Simulation summary

1. a-InGaZnO4 (cooling rate 3 K/ps), In atom (neighbours O at 2.05, 2.09, 2.16, 2.30, 2.36 and 2.42 Å; nearest metal Zn at 3.00 Å), defect-free, quenched sample 3: r2SCAN ΔSCF (remark: not checked against measurements; a learned potential made the glass) In 3d core-level shift (CLS) from the mean In binding energy in the pristine film -0.06 eV
2. bixbyite In2O3 [Ia-3], Ge on In's site next to interstitial F, charge 0, on the In site with 6 O at 2.18 Å, atom: O with 1 Ge at 1.94 Å and 3 In at 2.18 to 2.29 Å, 1.9 Å from the defect: r²SCAN ground-state partial charge on oxygen from Bader analysis -1.29 e, Δq_Bader(O) relative to the pristine bulk 0.00 e